Computed values

Q: What does G0W0 from r2SCAN give for P2Si (Pnnm)?
A: The lifetime of electrons at 2 eV by G0W0 is 12.7 fs, the inelastic mean free path of electrons at 2 eV by G0W0 is 9.6 nm, the inelastic mean free path of electrons at 5 eV by G0W0 is 2.9 nm, the lifetime of holes at 2 eV by G0W0 is 8.6 fs and the inelastic mean free path of holes at 2 eV by G0W0 is 5.1 nm.